Calculated properties

Formula, Functional, Remark, Formation energy E_f [eV]
V_O3 (threefold site) adjacent to Nb and Mg in HfO2 with Δμ(O) = −2 eV, "VASP (PBEsol, Makov-Payne)", Fermi level 2 eV below the conduction edge, 2.15